With GGA-PBE, we obtain for ordered ZnS0.5Se0.5 (space group P3m1) (remark: doubtful: it includes the strain energy of another functional's geometry) an E_f of -0.73 eV per atom. Calculations on LaOI (space group P4/nmm) with GGA-PBEsol yield a static relative permittivity of 12.4. With SevenNet-0 (machine-learned potential), we obtain for Nb2Ta2HfSi5 (space group R3m) (remark: doubtful: it relaxed to a cell whose proportions differ from the given one's by over 8%; without LO-TO splitting) a highest-frequency Γ mode without LO–TO splitting of 385 1/cm. With HSE06@PBE, we obtain for ZnMg5O6 (space group C2/m) (uniaxially strained by -1.2% along [100]) a calculated lowest direct band-gap energy E_dir of 5.825 eV.